{"compound": "bare Si(100) in the p(2×2) buckled-dimer reconstruction", "system": "surface Si atom (bonded to 3 Si, and to O of the adsorbate; 0.5 Å below the adsorbate-free surface's top heavy atom; one of 2 alike) beside intact adsorbed Ti(OMe)4, surface coverage 0.85 nm⁻²", "method": "PBEsol ΔSCF on r²SCAN+rVV10 geometries", "remark": "its lab check passed, but had no case like this", "Si 2p3/2 core ionization energy (relative to the vacuum level of the surface with no adsorbate, calibrated using one experimental peak) [eV]": 105.08, "E_B(Si 2p3/2) − E_B(substrate Si 2p3/2) [eV]": 0.74}
{"compound": "(101) surface of α-cristobalite SiO₂ with a single-silanol density of 4.9 nm⁻²", "system": "surface Si atom (bonded to 3 O, and to O of the adsorbate; 1.9 Å below the adsorbate-free surface's top heavy atom) beside reacted butanal (turned into C4H9O2 (with OH from the slab, on Si)), surface coverage 0.61 nm⁻²", "method": "r²SCAN ΔSCF on r²SCAN+rVV10 geometries", "remark": "its lab check passed, but had no case like this; other products may be lower", "Si 2p3/2 core ionization energy (relative to the vacuum level of the surface with no adsorbate, calibrated using one experimental peak) [eV]": 108.43, "E_B(Si 2p3/2) − E_B(substrate Si 2p3/2) [eV]": -0.22, "initial-state contribution to the Si 2p3/2 core-level shift relative to the substrate peak [eV]": -0.15, "final-state (screening) contribution to the Si 2p3/2 binding energy shift from the substrate line [eV]": -0.07}